First-principles data

## Mn3NbFe2 (P4/mmm)
DFT (PBEsol) results
formation energy per atom: 0.10 eV/atom

## MgScRhPt (F-43m)
r2SCAN meta-GGA results
formation energy per atom: -1.02 eV/atom